Simulation summary

D022 NbAl3 (I4/mmm) | r2SCAN, quasi-harmonic to first order | mean linear thermal expansion coefficient at 300 K from r2SCAN: 8.5 ppm/°C | r²SCAN mean coefficient of linear thermal expansion (CLTE) between 300 and 1000 K: 9.4 ppm/°C | average Grüneisen parameter at 300 K (r2SCAN): 1.49 | thermal pressure coefficient αK_T at 300 K calculated with r²SCAN: 3.41 MPa/K
cubic Hf$_3$Ni$_3$Sb$_4$ (#220) | r2SCAN, quasi-harmonic to first order | mean linear thermal expansion coefficient at 300 K from r2SCAN: 10.5 ppm/°C | r²SCAN mean coefficient of linear thermal expansion (CLTE) between 300 and 1000 K: 10.9 ppm/°C | average Grüneisen parameter at 300 K (r2SCAN): 1.97 | thermal pressure coefficient αK_T at 300 K calculated with r²SCAN: 4.19 MPa/K